Calculated properties

Calculations on β-HfMo2O8 [C2/c] (+1% biaxial strain in the (001) plane) with HSE06 hybrid DFT yield a calculated energy band gap of 4.42 eV.
With r2SCAN+SOC, we obtain for BiLiRb2 [Cmcm, orthorhombic] a cell volume per atom of 41.6 Å^3/atom.
With PET-OMAD-S (machine-learned potential), we obtain for AsCdPSn [I212121, orthorhombic] (-2% biaxial strain in the (100) plane) an energy difference ΔE with respect to the unstrained lattice of 5.085 meV atom⁻¹ and an average in-plane stress (tensile positive) of -1.562 GPa.
Calculations on K2Nb3O9Rb [P3m1, trigonal] with DFT (PBEsol) yield a polycrystalline transverse sound velocity of 2.947 km/s and an elastic Debye temperature θD of 419.0 K.
Calculations on In3Al3Sb2As4 [P3m1] (at 2 GPa) with PET-OMAD-S+D3(BJ) (machine-learned potential) yield a cell volume per atom of 25.9 Å^3/atom.
With HSE06 hybrid DFT, we obtain for CaGeRu2Si [I4mm, tetragonal] a calculated energy band gap of 0.00 eV.
Calculations on CsF4TlZn [I4mm, tetragonal] (+3% uniaxial strain along [001]) with r2SCAN+SOC yield a cell volume per atom of 18.6 Å^3/atom.
Calculations on AuCsS [Cmcm, orthorhombic] with r2SCAN meta-GGA yield a lattice constant a of 7.042 angstrom, a b of 8.512 angstrom, a c-axis length of 6.801 angstrom, a mass density of 5.897 g cm⁻³ and a mean NN distance of 2.733 angstrom.
Calculations on Ni5SbTe2 [I4/mmm] with r2SCAN+rVV10 yield a min. optical phonon freq. at Γ (imag. as negative) of 69.27 cm^-1.
Calculations on AlB2GaN4 [Amm2, orthorhombic] (-0.75% biaxial strain in the (001) plane) with r2SCAN meta-GGA (remark: without LO-TO splitting) yield a highest Γ-point phonon frequency of 962 cm^-1.
Calculations on SrCuNiZn2 [Cmcm] with MACE-MPA-0 (machine-learned potential) yield a Hill-averaged shear modulus GH of 22.42 GPa, a Young's modulus E in the Hill approximation of 59.43 GPa, a Poisson's ratio (Hill) of 0.325, a polycrystalline longitudinal sound velocity of 3.803 km/s, a polycrystalline transverse sound velocity of 1.936 km/s and an elastic Debye temperature θD of 242.4 K.
With optB88-vdW, we obtain for InPdPt [C2/m, monoclinic] (remark: doubtful: it includes the strain energy of another functional's geometry) a formation energy from the elements of -0.43 eV/atom.
Calculations on CsTiO6Cl [P312] (+2.4% biaxial strain in the (0001) plane) with r2SCAN-L yield an energy difference ΔE with respect to the unstrained lattice of 11.35 meV atom⁻¹ and an average in-plane stress (tensile positive) of 5.080 GPa.
With optB88-vdW, we obtain for Mn3CuN [P-4m2] a calculated energy band gap of 0.00 eV.
With r2SCAN meta-GGA, we obtain for Cs2F5MoO [I4mm, tetragonal] a conduction-band effective mass of 5.58 m0.
Calculations on europium disilicide [P6/mmm, hexagonal] with SevenNet-0 (machine-learned potential) (remark: not the ground state; without LO-TO splitting) yield a highest Γ-point phonon frequency of 284 cm^-1.